Simulation summary

With DFT (PBEsol), we obtain for LuNi$_2$Ge$_2$ in Fmmm, no. 69 a density of states within about 0.4 eV of the Fermi energy of 0.647 states/eV per atom and a highest Γ-point phonon frequency of the simulation cell of 289.0 cm^-1.

With DFT (r2SCAN), we obtain for TiV2C2N in C2 a density of states within about 0.4 eV of the Fermi energy of 0.544 states/eV per atom, a highest Γ-point phonon frequency of the simulation cell of 731.0 cm^-1 and a ΔH$_{mix}$ relative to Ti$_3$C$_2$N (Immm) and V$_3$C$_2$N (Immm) of 15.53 meV atom⁻¹.

Calculations on Sn in Fm$\bar{3}$m, no. 225 with DFT-LDA (remark: doubtful) yield a density of states within about 0.4 eV of the Fermi energy of 0.453 states/eV per atom.

Calculations on W$_3$Rh$_5$ in Amm2, no. 38 with DFT (r2SCAN) yield a density of states within about 0.4 eV of the Fermi energy of 0.728 states/eV per atom and a highest Γ-point phonon frequency of the simulation cell of 246.0 cm^-1.

Calculations on ordered TiTa0.5Nb0.5Cu4 in C2/m with DFT-LDA yield a density of states within about 0.4 eV of the Fermi energy of 0.453 states/eV per atom.

With rVV10, we obtain for Ag$_4$Br$_2$I$_3$Cl$_3$ in Cm, no. 8 a density of states within about 0.4 eV of the Fermi energy of 0.675 states/eV per atom, a polycrystalline shear modulus in the Voigt-Reuss-Hill approximation of 7.05 GPa, an aggregate Young's modulus Y (VRH) of 19.13 GPa, a highest Γ-point phonon frequency of the simulation cell of 218.4 cm^-1, a ΔH$_{mix}$ relative to Ag$_2$BrCl$_3$ (Pm) and Ag$_2$BrI$_3$ (Pm) of -4.818 meV atom⁻¹ and a Poisson's ratio ν$_H$ in the Hill approximation of 0.358.

With DFT (PBEsol), we obtain for Ba$_2$Sr$_2$ZnCd in Amm2, no. 38 a density of states within about 0.4 eV of the Fermi energy of 0.917 states/eV per atom, a polycrystalline shear modulus in the Voigt-Reuss-Hill approximation of 11.74 GPa, an aggregate Young's modulus Y (VRH) of 28.81 GPa, a highest Γ-point phonon frequency of the simulation cell of 107.4 cm^-1, a ΔH$_{mix}$ relative to Ba$_4$ZnCd (Cmmm) and Sr$_4$ZnCd (Cmmm) of -0.473 meV atom⁻¹ and a Poisson's ratio ν$_H$ in the Hill approximation of 0.227.

Calculations on AlB6N4P3 in R3m with DFT (PBEsol) yield a density of states within about 0.4 eV of the Fermi energy of 0.051 states/eV per atom, a polycrystalline shear modulus in the Voigt-Reuss-Hill approximation of 121.1 GPa, an aggregate Young's modulus Y (VRH) of 304.3 GPa, a c$_{11}$ of 350.2 GPa, a c$_{12}$ of 117.5 GPa and a c$_{13}$ of 104.7 GPa.